Compound & Space group & System & Theory & Remark & Result \\
\hline
Nb$_5$Ti & Cmmm & external pressure of 10 GPa & HSE06 & - & calculated electronic band gap 0.00 eV \\
SnGeSi$_6$ & Amm2 & - & HSE12s & - & calculated electronic band gap 0.55 eV \\
Fe$_2$CrCSn & P4/mmm & -1.5% [001] uniaxial strain & HSE06 & - & calculated electronic band gap 0.00 eV \\
Y$_3$SeS$_2$F$_3$ & R32 & - & HSE06 & - & m$_h$* (harmonic average over directions) 0.582 m_e; ΔE$_{mix}$ vs. P-6m2 YSeF and P-6m2 YSF 6.874 meV per atom \\
MgCdGe2P4 & I-4 & - & PBEsol & - & bulk modulus B$_0$ 71 GPa \\
Ge$_3$C & P-6m2 & - & WC & doubtful & electronic DOS in a window of about ±0.2 eV centered on the Fermi energy 0.179 states/eV per atom \\
VTiC$_2$ & R3m & - & r2SCAN & - & lowest optical phonon frequency at Γ (imaginary shown as negative) 231.5 cm⁻¹ \\
PtPdFe$_2$ & I-4m2 & - & HSE06 & doubtful: this method may have relaxed the cell to another structure than the given one & net magnetization 1.85 μB/atom \\
CdThNAs & R-3m & -0.75% [11-20] uniaxial strain & SevenNet-0+D3(BJ) (machine-learned potential) & without LO-TO splitting & maximum zone-center phonon frequency (no LO-TO splitting) 545 cm⁻¹ \\
Al$_3$Au$_4$ & I4/mmm & shear strain of +5.4% between the [110] and [001] directions & r2SCAN & - & mean distance to the closest neighbouring atom 2.602 Å; minimum distance from Al to its nearest neighbors 2.586 Å; maximum first-shell bond length around aluminum 3.003 Å \\
Ga$_2$CuAgSeSTe$_2$ & P1 & - & PBEsol & - & cell volume per atom 24.5 Å³/atom \\
Zn$_3$Hg$_2$Se$_4$Te & R3m & under biaxial strain of -0.5% in the (0001) plane & r2SCAN & - & lowest optical phonon frequency at Γ (imaginary shown as negative) 16.61 cm⁻¹ \\
Ti4RhAu3 & I4/mmm & - & AM05 & - & electronic DOS in a window of about ±0.2 eV centered on the Fermi energy 1.104 states/eV per atom \\
magnesium lead tin telluride (MgPbSn₂Te₄) & #10 & - & HSE06 & - & heat of formation -0.47 eV/atom \\
ScPt2In & Fm-3m & - & RPA@r2SCAN & - & heat of formation -0.99 eV/atom \\
BaMgAg2V2O8 & P-3 & +1.5% uniaxial strain along [1-100] & PET-OMAD-S (machine-learned potential) & - & E(ε) − E(0) 0.833 meV per atom; uniaxial tensile stress (negative in compression) 1.335 GPa \\